Simulation summary

According to r2SCAN, the (101) surface of Ca4La2As3O2 in I4/mmm (13.3 Å film) has a γ_surf of 0.8 J/m^2.

At the r2SCAN level, the (11-20) surface of CoWP2 in P63/mmc (6.5 Å film) shows a γ_surf of 2.4 J/m^2.

According to r2SCAN, the (0 0 1) surface of Zr2MoSi6 in C222 (20.0 Å film) has a γ_surf of 1.7 J/m^2.

According to r2SCAN, the (11-20) surface of Sr2Au2PAs in P-6m2 (6.6 Å film) has a γ_surf of 0.9 J/m^2.

According to r2SCAN, the (1 0 0) surface of AgCd2AlS4 in I-42m (14.3 Å film) has a γ_surf of 0.7 J/m^2.

According to CHGNet 0.3.0 (machine-learned potential), the (11-20) surface of hexagonal GOS in P-3m1 (5.7 Å film) has a γ_surf of 0.8 J/m^2.

At the r2SCAN+D3(BJ) level, the (0 1 0) surface of Ba2Ag2Sn in C2/c (6.3 Å film) (remark: doubtful: it includes the strain energy of another functional's geometry) shows a γ_surf of 0.8 J/m^2.

At the MACE-MPA-0 (machine-learned potential) level, the (1 1 0) surface of Ta2SnO6 in C2/m (10.6 Å film) (remark: doubtful: the cells may differ in a second way, such as a distortion that only some of them made, so their differences needn't come from the stated change) shows a γ_surf of 0.5 J/m^2.

According to PET-OMat-S (machine-learned potential), the (1 0 1) surface of Y5PdCu4 in P4/mmm (10.1 Å film) has a γ_surf of 1.1 J/m^2.

According to PET-OMAD-S (machine-learned potential), the (10-10) surface of La3Rh2CuIn3 in P-62m (6.5 Å film) has a γ_surf of 1.0 J/m^2.

According to r2SCAN, the (1 0 0) surface of LaSc2Al2 in P4/mbm (12.8 Å film) has a γ_surf of 1.4 J/m^2.

According to PET-OMat-S (machine-learned potential), the (110) surface of V3Se4 in C2/m (6.4 Å film) (remark: not the ground state) has a γ_surf of 0.7 J/m^2.

According to LDA, the (11-20) surface of Au3Ag in P-6m2 (8.6 Å film) (remark: doubtful: it includes the strain energy of another functional's geometry) has a γ_surf of 1.6 J/m^2.

According to optB88-vdW, the (1 0 0) surface of silicon disulfide in Pna21 (11.7 Å film) (remark: doubtful: it includes the strain energy of another functional's geometry) has a γ_surf of 0.8 J/m^2.

According to optB88-vdW, the (100) surface of SrMgPd in Pnma (15.0 Å film) (remark: doubtful: it includes the strain energy of another functional's geometry) has a γ_surf of 1.0 J/m^2.

According to WC, the (10-10) surface of Y6RuSb2 in P-62m (21.1 Å film) (remark: doubtful: it includes the strain energy of another functional's geometry) has a γ_surf of 1.0 J/m^2.

According to r2SCAN+SOC, the (1 1 0) surface of RhPd5 in P4/mmm (7.7 Å film) (remark: doubtful: it includes the strain energy of another functional's geometry) has a γ_surf of 1.9 J/m^2.

At the r2SCAN level, the (10-10) surface of BaPdO3 in P63mc (19.6 Å film) shows a γ_surf of 0.6 J/m^2.

At the HSE06 level, the (0001) surface of iron in R-3m (19.3 Å film) (remark: doubtful: it includes the strain energy of another functional's geometry) shows a γ_surf of 2.8 J/m^2. In experiments on Fe (bcc, Im-3m), the mean surface energy is 2.1 J/m².

According to r2SCAN, the (010) surface of LaY5Sb6 in C2/m (13.1 Å film) has a γ_surf of 1.2 J/m^2.

At the HSE06 level, the (3 1 1) surface of platinum digermanide in Fm-3m (9.0 Å film) (remark: doubtful: it includes the strain energy of another functional's geometry) shows a γ_surf of 0.9 J/m^2.

At the MACE-MPA-0 (machine-learned potential) level, the (11-20) surface of La4N2O in R-3m (3.6 Å film) shows a γ_surf of 0.3 J/m^2.

At the PET-OMat-S (machine-learned potential) level, the (001) surface of Zr2RhAu6 in C2/m (6.2 Å film) shows a γ_surf of 1.4 J/m^2.

At the SevenNet-l3i5 (machine-learned potential) level, the (0 1 0) surface of MgIn3Sn2 in Cmmm (7.1 Å film) shows a γ_surf of 0.3 J/m^2.